First-principles data

Crystal; Symmetry; System; Functional; Remark; Result
Ac2NI2Cl; Ibam, no. 72; -; r2SCAN+rVV10; -; formation energy -2.16 eV per atom
CrSbSe3; Pnma; -; r2SCAN+rVV10 and PBEsol+U; -; "electronic permittivity 16.2; ionic permittivity 18.1; refractive index 4.03; birefringence 0.250; reflectance below the gap 0.363; electronic polarisability 23.4 Å³ per formula unit"
FeVP2O8F2; P-1, no. 2; temp. 600 K; r2SCAN+U; -; "frequency below which heat is carried (50%) 80 cm-1; frequency below which heat is carried (90%) 409 cm-1"
AuBaP; P6_3/mmc, no. 194; -; r2SCAN + SOC; The undoped crystal's own electrons and holes change the coefficient by 10 μV/K or more up to 10²⁰ per cm³ at 300 K, up to 10²⁰ at 600 K and up to 10²⁰ at 900 K, and the second set's often at heavier doping and lower temperature too. Those values, of which some even have their sign reversed, hang on the overlap, and on giving electrons and holes the same relaxation time. r2SCAN can close a real gap; "undoped Seebeck coefficient (a, 300 K) -23 μV/K; undoped Seebeck coefficient (a, 600 K) -26 μV/K; undoped Seebeck coefficient (a, 900 K) -20 μV/K; undoped Seebeck coefficient (c, 300 K) -53 μV/K; undoped Seebeck coefficient (c, 600 K) -94 μV/K; undoped Seebeck coefficient (c, 900 K) -124 μV/K"